Formula, System, Functional, Remark, Result
clean (100)-oriented TiN surface, "tricarbonyl(cycloheptatriene)molybdenum adsorbed, 1.16 nm² cell", r²SCAN+rVV10, the adsorbed molecule has a nearly broken bond, "adsorption-induced change in cell dipole moment, positive with the positive end outward -0.80 e Å; change in work function upon adsorption 1.21 eV; zero-point energy correction to the adsorption energy -0.04 eV; entropy change on adsorption (harmonic approximation, 250 °C, 1 bar) -219 J/(mol K)"
"a-Si3N4 (F: 4.3 nm⁻², NH: 4.3 nm⁻²)", "(cyclopentadienyl)tris(dimethylamido)hafnium adsorbed, 1.16 nm² cell", r²SCAN+rVV10, one patch of a glass that a learned potential made; the adsorbed molecule has a nearly broken bond; the slab has a lower form, "adsorption-induced change in cell dipole moment, positive with the positive end outward 0.49 e Å; zero-point energy correction to the adsorption energy 0.16 eV; entropy change on adsorption (harmonic approximation, 250 °C, 1 bar) -276 J/(mol K)"
amorphous Al2O3 with 7.2 OH per nm², "benzaldehyde adsorbed, 1.11 nm² cell", r²SCAN+rVV10, one patch of a glass that a learned potential made; the slab has a lower form, "adsorption-induced change in cell dipole moment, positive with the positive end outward 0.48 e Å; zero-point energy correction to the adsorption energy 0.05 eV; entropy change on adsorption (harmonic approximation, 250 °C, 1 bar) -186 J/(mol K)"
"methylated amorphous SiO2 (a model of SiOCH), with 2.8 Si-CH3 and 1.4 OH per nm², carrying the product of Mo(CO)6 → Mo(CO)5* + CO", "H2 adsorbed, 1.45 nm² cell", r²SCAN+rVV10, one patch of a glass that a learned potential made; the slab may have a lower form, "adsorption-induced change in cell dipole moment, positive with the positive end outward 0.00 e Å; zero-point energy correction to the adsorption energy 0.05 eV"
bare Cu(111), "pyrrole adsorbed, 0.88 nm² cell", r²SCAN+rVV10, -, "adsorption-induced change in cell dipole moment, positive with the positive end outward 0.50 e Å; change in work function upon adsorption -1.02 eV; zero-point energy correction to the adsorption energy 0.01 eV; entropy change on adsorption (harmonic approximation, 250 °C, 1 bar) -148 J/(mol K)"
clean (110) surface of molybdenum, "acetic acid adsorbed, 1.12 nm² cell", r²SCAN+rVV10, the adsorbed molecule has a nearly broken bond, "adsorption-induced change in cell dipole moment, positive with the positive end outward 0.39 e Å; change in work function upon adsorption -0.65 eV; zero-point energy correction to the adsorption energy -0.02 eV; entropy change on adsorption (harmonic approximation, 250 °C, 1 bar) -200 J/(mol K)"
amorphous HfO2 with 6.7 OH/nm², "methoxytrimethylsilane adsorbed, 1.19 nm² cell", r²SCAN+rVV10, one patch of a glass that a learned potential made, "adsorption-induced change in cell dipole moment, positive with the positive end outward 0.24 e Å; zero-point energy correction to the adsorption energy 0.06 eV; entropy change on adsorption (harmonic approximation, 250 °C, 1 bar) -204 J/(mol K)"
clean (0001) surface of ruthenium, "butanethiol adsorbed, 1.01 nm² cell", r²SCAN+rVV10, -, "adsorption-induced change in cell dipole moment, positive with the positive end outward 0.74 e Å; change in work function upon adsorption -1.34 eV; zero-point energy correction to the adsorption energy 0.01 eV; entropy change on adsorption (harmonic approximation, 250 °C, 1 bar) -194 J/(mol K)"